Ti2CS in R3m (on the lattice of Hf2CS) was studied in GGA-PBEsol (remark: doubtful: the average over energy may be far from the value at the Fermi level itself, and can even change the other way), where its density of states within about 0.2 eV of the Fermi level equals 0.253 states/eV per atom.